Calculated properties

low-density amorphous InGaZnO4 (5.24 g/cm³), In atom (bonded to 5 O; 3.99 Å from the defect) at an O vacancy (charge +2; the missing O was bonded to 2 In and 2 Zn; nearest metals Zn at 2.3 Å, In at 2.5 Å, Zn at 3.1 Å, Ga at 3.3 Å and In at 3.3 Å) by LAK on r2SCAN geometries (remark: such values missed their lab check, which had only other elements; a learned potential made the glass) => quadrupole coupling C_Q of ¹¹⁵In 196 MHz
amorphous InGaO_x (In/Ga = 3/1), In atom (bonded to 6 O; 3.82 Å from the defect) at an O vacancy holding one H (charge +1; as H on metal; the missing O was bonded to 2 In and 2 Ga; nearest metals Ga at 2.0 Å, In at 2.1 Å, Ga at 2.3 Å, In at 2.7 Å and Ga at 3.3 Å) by DFT (r2SCAN) (remark: such values missed their lab check, which had only other elements; a learned potential made the glass) => quadrupole coupling C_Q of ¹¹⁵In 311 MHz, field-gradient asymmetry η 0.72
amorphous In-Ga-Zn-O (In:Ga:Zn = 3:1:2), In atom (bonded to 5 O at 2.09 to 2.28 Å), defect-free, quenched sample 6 by r2SCAN with semicore states (remark: such values missed their lab check, which had only other elements; a learned potential made the glass) => quadrupole coupling C_Q of ¹¹⁵In 387 MHz
amorphous In-Ga-Zn-O (In:Ga:Zn = 3:1:1), In atom (bonded to 6 O; 2.83 Å from the defect) at interstitial H (charge +1; as a hydroxyl; nearest metals In at 2.4 Å, In at 2.8 Å, Zn at 2.8 Å, In at 2.8 Å and In at 2.9 Å) by DFT (r2SCAN) (remark: such values missed their lab check, which had only other elements; a learned potential made the glass) => quadrupole coupling C_Q of ¹¹⁵In 172 MHz, field-gradient asymmetry η 0.69
amorphous In-Ga-Zn-O (In:Ga:Zn = 2:1:1), In atom (bonded to 5 O at 2.11 to 2.27 Å), defect-free, quenched sample 5 by r2SCAN with semicore states (remark: such values missed their lab check, which had only other elements; a learned potential made the glass) => quadrupole coupling C_Q of ¹¹⁵In 272 MHz
In2O3 in the amorphous state, In atom (bonded to 5 O at 2.02 to 2.19 Å), defect-free, quenched sample 4 by LAK on r2SCAN geometries (remark: such values missed their lab check, which had only other elements; a learned potential made the glass; the sign means little, as η is near 1) => quadrupole coupling C_Q of ¹¹⁵In -185 MHz
amorphous In-Ga-Zn-O (In:Ga:Zn = 4:1:1), In atom (bonded to 5 O; 3.87 Å from the defect) at interstitial H (charge -1; as H on metal; nearest metals Zn at 1.6 Å, In at 1.8 Å, In at 3.0 Å, Ga at 3.2 Å and In at 3.2 Å) by HSE06 on r2SCAN geometries (remark: such values missed their lab check, which had only other elements; a learned potential made the glass; usually not the lowest form at this charge) => quadrupole coupling C_Q of ¹¹⁵In -219 MHz
amorphous In-Ga-Zn oxide (In:Ga:Zn = 4:2:3), In atom (bonded to 5 O; 2.90 Å from the defect) at interstitial H (charge +1; as a hydroxyl; nearest metals Zn at 2.3 Å, Zn at 2.4 Å, Zn at 2.8 Å, In at 2.9 Å and Zn at 2.9 Å) by HSE06 on r2SCAN geometries (remark: such values missed their lab check, which had only other elements; a learned potential made the glass) => quadrupole coupling C_Q of ¹¹⁵In -255 MHz
amorphous InZnO_x (In/Zn = 1/1), In atom (bonded to 6 O at 2.11 to 2.31 Å), defect-free, quenched sample 3 by LAK on r2SCAN geometries (remark: such values missed their lab check, which had only other elements; a learned potential made the glass; the sign means little, as η is near 1) => quadrupole coupling C_Q of ¹¹⁵In 164 MHz